| Compound | Space group | System | Functional | Remark | Result |
|---|---|---|---|---|---|
| sudovikovite (platinum(IV) selenide) | - | - | vdW-DF-cx | - | DOS within ~0.4 eV of EF 0.278 states/eV per atom |
| WMo₉ | P4/mmm | Ta(W), 1 in 4 | PBEsol | - | DOS within ~0.4 eV of EF 0.614 states/eV per atom |
| 1T-palladium ditelluride | - | Ir(Pd), 1 in 9 | r²SCAN | - | DOS within ~0.4 eV of EF 0.415 states/eV per atom |
| yttrium hexaboride | Pm-3m | - | AM05 | - | DOS within ~0.4 eV of EF 0.121 states/eV per atom |
| Co5Se8 | I-4m2 | neutral H interstitial, 26-atom cell | r²SCAN | - | DOS within ~0.4 eV of EF 0.499 states/eV per atom |
| SrCr₂As₂ | I4/mmm | Cr(As)⁰, 25-atom cell | r²SCAN | not the ground state; doubtful | DOS within ~0.4 eV of EF 0.574 states/eV per atom; spin polarization around the Fermi energy -9.39 %; net magnetic moment of the simulation cell (spin only) 23.87 μB; largest atomic spin magnetic moment 3.113 μB |
| Nb₂CP MAX phase | - | V(P)⁰, 32-atom cell | PBEsol | - | DOS within ~0.4 eV of EF 0.369 states/eV per atom |
| Co₃CuAl₄ | P4/mmm | Cu(Al)⁰ (8-fold site), 32-atom cell | LDA | - | DOS within ~0.4 eV of EF 0.454 states/eV per atom |
| GeSiC | P-3m1 | Si(Ge)⁰, 24-atom cell | HSE06 | - | DOS within ~0.4 eV of EF 0.049 states/eV per atom |
| Pd₃AgSe₆ | R3 | Te(Se) (site 1 of 2), 1 in 24 | N12 | doubtful | DOS within ~0.4 eV of EF 0.497 states/eV per atom |
| AgCuGa₄ | P4/mmm | Zn(Ag), 1 in 4 | PBEsol | - | DOS within ~0.4 eV of EF 0.301 states/eV per atom |
| Ca₄Ru₂CoIrSn₈ | Cm | - | PBEsol | - | DOS within ~0.4 eV of EF 0.517 states/eV per atom; Voigt–Reuss–Hill shear modulus 41.10 GPa; isotropic Young's modulus in the Voigt–Reuss–Hill (VRH) scheme 105.2 GPa; frequency of the highest optical mode at Γ in the computed cell 206.5 cm⁻¹; excess enthalpy over a mechanical mixture of Amm2 Ca₂RuIrSn₄ and Amm2 Ca₂RuCoSn₄ -0.022 meV atom⁻¹; νH 0.280 |
| Ta₁₁Mo₅ | Pm | V(Ta)⁰ (site 5 of 8), 32-atom cell | r²SCAN | - | DOS within ~0.4 eV of EF 0.927 states/eV per atom |
| TaRu2Fe | Fm-3m | neutral Ru-on-Ta antisite, 32-atom cell | TM | - | DOS within ~0.4 eV of EF 0.708 states/eV per atom; spin polarization around the Fermi energy -21.03 %; net magnetic moment of the simulation cell (spin only) 37.96 μB; largest atomic spin magnetic moment 3.242 μB |
| InCoTiS3 | P21/m | - | PBEsol | - | DOS within ~0.4 eV of EF 0.531 states/eV per atom; spin polarization around the Fermi energy -10.52 %; largest atomic spin magnetic moment 0.638 μB |
| Y₆RuIn₂ | P31m | - | LDA | - | DOS within ~0.4 eV of EF 1.214 states/eV per atom |